Q: What does transition-state theory on HSE06-D3(BJ)//r2SCAN+rVV10 give for the reaction O-H* + MoO2Cl2 → O-MoO2Cl* + HCl at a full inhibitor layer of trimethoxy(propyl)silane (bound by Si(nPr)(OMe)3 + H* → SiC5H13O2* + CH4O; 2.3 per nm²), less one molecule per cell, on hydroxylated monoclinic ZrO2(-111), with 4.5 bridging OH per nm² (1.33 nm² cell, gas at 10 Pa) (remark: not checked against measurements; an unconfirmed saddle; with estimated vibrations)?
A: The log10 of the net rate per site in s⁻¹, ignoring competing reactions (250 °C) is 4.2, the log10 of the net rate per site in s⁻¹, ignoring competing reactions (400 °C) is 4.2 and the log10 of the net rate per site in s⁻¹, ignoring competing reactions (550 °C) is 4.1.

Q: What does transition-state theory on optB88-vdW//r2SCAN+rVV10 give for the reaction [C5HF6O2]* + RuO4 → [C5HF6O2]O2RuO2* at a full inhibitor layer of hexafluoroacetylacetone (enol) (bound by Hhfac + NH2* → C5HO2F6* + NH3; 1.7 per nm²) on amorphous Si3N4 with 4.3 NH2 and 4.3 NH per nm² (1.16 nm² cell, gas at 10 Pa) (remark: not checked against measurements; its edge-sharing tetrahedra may be unusually reactive; its electronic state is in doubt; one patch of a glass that a learned potential made; the product can fall back, so it assumes a further step that takes 1 s; the slab has a lower form; with estimated vibrations)?
A: The log10 of the net rate per site in s⁻¹, ignoring competing reactions (150 °C) is -2.0, the log10 of the net rate per site in s⁻¹, ignoring competing reactions (250 °C) is -4.1 and the log10 of the net rate per site in s⁻¹, ignoring competing reactions (350 °C) is -5.5.

Task: estimate the transition-state theory on optB88-vdW//r2SCAN+rVV10 result for the reaction SiH3(NiPr2) → SiH2(NiPr2)* + H* (SiH3(NiPr2) = (diisopropylamino)silane) at a full inhibitor layer of aniline (bound by aniline → C6H6N* + ½ H2; 2.6 per nm²), less one molecule per cell, on clean molybdenum (110) surface (A = 1.54 nm², P = 10 Pa) (remark: not checked against measurements; from a constrained structure, not a true saddle; other bonds change too; the true top may be higher; with estimated vibrations).
Answer: log10 of the net rate per site in s⁻¹, ignoring competing reactions (150 °C) 4.3, log10 of the net rate per site in s⁻¹, ignoring competing reactions (250 °C) 4.3 and log10 of the net rate per site in s⁻¹, ignoring competing reactions (350 °C) 4.3

Q: What does transition-state theory on optB88-vdW//r2SCAN+rVV10 give for the reaction AlEt3 → C6H14Al* + H* (by C-H scission; AlEt3 = triethylaluminium) at a full inhibitor layer of (dimethylamino)trimethylsilane (bound by SiMe3(NMe2) → SiC5H14N* + ½ H2; 2.0 per nm²) on clean tungsten (110) surface (A = 1.48 nm², P = 10 Pa) (remark: not checked against measurements; assumes that the H is carried off; from a constrained structure, not a true saddle; the top may be a constrained point on the way into the layer; with estimated vibrations)?
A: The log10 of the net rate per site in s⁻¹, ignoring competing reactions (150 °C) is -2.1, the log10 of the net rate per site in s⁻¹, ignoring competing reactions (250 °C) is -2.0 and the log10 of the net rate per site in s⁻¹, ignoring competing reactions (350 °C) is -1.9.

Task: estimate the transition-state theory on HSE06-D3(BJ)//r2SCAN+rVV10 result for the reaction O-H* + Hf(NMe2)4 → O-Hf(NMe2)3* + HNMe2 (Hf(NMe2)4 = tetrakis(dimethylamido)hafnium) at a full inhibitor layer of trimethoxy(phenyl)silane (bound by SiPh(OMe)3 + H* → SiC8H11O2* + CH4O; 2.5 per nm²) on a-HfO₂ (6.7 OH/nm²) (A = 1.19 nm², P = 10 Pa) (remark: not checked against measurements; from a constrained structure, not a true saddle; one patch of a glass that a learned potential made; the final products' energy is unknown; with estimated vibrations).
Answer: log10 of the net rate per site in s⁻¹, ignoring competing reactions (150 °C) -52.4, log10 of the net rate per site in s⁻¹, ignoring competing reactions (250 °C) -43.4 and log10 of the net rate per site in s⁻¹, ignoring competing reactions (350 °C) -37.3

Q: What does transition-state theory on rev-vdW-DF2//r2SCAN+rVV10 give for the reaction SnCl4 → SnCl3* + Cl* (opening one of the surface's Si-Si bonds) on Si(110), with one H on each top Si atom (1.25 nm² cell, gas at 10 Pa) (remark: this method missed its lab check on sticking probabilities; a lower path may exist; the product can fall back, so it assumes a further step that takes 1 s; with estimated vibrations)?
A: The log10 of the net rate per site in s⁻¹, ignoring competing reactions (150 °C) is -20.8, the log10 of the net rate per site in s⁻¹, ignoring competing reactions (250 °C) is -17.2, the log10 of the net rate per site in s⁻¹, ignoring competing reactions (350 °C) is -16.3 and the log10 of the net rate per site in s⁻¹, ignoring competing reactions (450 °C) is -15.8.

Task: estimate the transition-state theory on optB88-vdW//r2SCAN+rVV10 result for the reaction ethanedithiol → C2H5S2* + H* (by S-H scission, with the H going to the surface's N; ethanedithiol = 1,2-ethanedithiol) on clean TiN(100) (A = 1.16 nm², P = 10 Pa) (remark: r2SCAN+rVV10 missed its lab check on sticking probabilities; its electronic state is in doubt; the product can fall back, so it assumes a further step that takes 1 s).
Answer: log10 of the net rate per site in s⁻¹, ignoring competing reactions (150 °C) 1.3, log10 of the net rate per site in s⁻¹, ignoring competing reactions (250 °C) -1.2, log10 of the net rate per site in s⁻¹, ignoring competing reactions (350 °C) -3.2 and log10 of the net rate per site in s⁻¹, ignoring competing reactions (450 °C) -4.6

Task: estimate the transition-state theory on r2SCAN+rVV10 result for the reaction Mo(CO)6 → Mo(CO)5* + CO at a full inhibitor layer of pivalic acid (bound by tBuCOOH + OH* → C5H9O2* + H2O; 2.8 per nm²), less one molecule per cell, on amorphous SiO2 with 4.1 OH per nm² (1.45 nm² cell, gas at 10 Pa) (remark: not checked against measurements; one patch of a glass that a learned potential made; the slab has a lower form; with estimated vibrations).
Answer: log10 of the net rate per site in s⁻¹, ignoring competing reactions (150 °C) -9.0, log10 of the net rate per site in s⁻¹, ignoring competing reactions (250 °C) -7.2 and log10 of the net rate per site in s⁻¹, ignoring competing reactions (350 °C) -6.0